hexagonal Co (cobalt) [P63/mmc], F bound to a monovacancy, ferromagnetic state, vacancies in thermal equilibrium, HF and H2 partial pressures both 1 bar, provided no compound forms by r²SCAN on rescaled RPBE geometries (remark: not checked against measurements; this functional tends to overestimate metals' moments) -> log10 of the solubility in F atoms per host atom (100 °C) -41.3, log10 of the solubility in F atoms per host atom (400 °C) -24.4, log10 of the solubility in F atoms per host atom (800 °C) -16.5